r2SCAN meta-GGA gives TiNiIrPt(001) surface [Pmmm] (top layer half a layer of NiPt, then TiIr) a direction-averaged surface stress (tensile positive) of 1.6 N/m.
r2SCAN meta-GGA gives the (110) surface of rutile VO2 [P42/mnm] (ending in O over V2O2) a direction-averaged surface stress (tensile positive) of 1.8 N/m.
r2SCAN meta-GGA gives the (100) surface of CsAgF3 [I4/mcm] (ending in F over CsAgF) a direction-averaged surface stress (tensile positive) of 0.1 N/m.
r2SCAN meta-GGA predicts that Ti5RhSb2(101) surface [I4/mcm] (top layer Ti, then Sb) has a direction-averaged surface stress (tensile positive) of 1.1 N/m.
r2SCAN meta-GGA gives Sr8Cu3In4N5(011) surface [Immm] (top layer Sr, then In) a direction-averaged surface stress (tensile positive) of 1.0 N/m.
r²SCAN+rVV10 predicts that scandium(III) telluride(131) surface [C2/m] (top layer Sc2Te3, then Sc2Te3) has a direction-averaged surface stress (tensile positive) of 0.7 N/m.
r2SCAN meta-GGA predicts that the (011) surface of Y2Ge3 [Immm] (ending in half a plane of Ge over Y) has a direction-averaged surface stress (tensile positive) of 0.7 N/m.
r2SCAN meta-GGA predicts that the (001) surface of PdSn3 [Cmce] (ending in half a plane of Pd over 3 Sn) has a direction-averaged surface stress (tensile positive) of 0.5 N/m.
r²SCAN+rVV10 predicts that Sc(NH3)Br3(011) surface [P-1] (top layer 2 H, then Br) has a direction-averaged surface stress (tensile positive) of 0.1 N/m.
r2SCAN meta-GGA predicts that La3NS3(101) surface [Pnma] (top layer S (out of LaS2), then LaS (out of LaS2) and La) has a direction-averaged surface stress (tensile positive) of -0.3 N/m.
r2SCAN meta-GGA predicts that the (001) surface of stannite Cu2MnSnS4 [I-42m] (ending in half a plane of Cu over 2 S) has a direction-averaged surface stress (tensile positive) of -0.1 N/m.
r²SCAN+rVV10 predicts that BaAg2Te2(001) surface [Pnma] (top layer BaTe, then Ag) has a direction-averaged surface stress (tensile positive) of -0.7 N/m.